First-principles data

Ca4Zn3CdSi4 (Imm2) by PET-MAD-S 1.6 (machine-learned potential) → bulk modulus K 56 GPa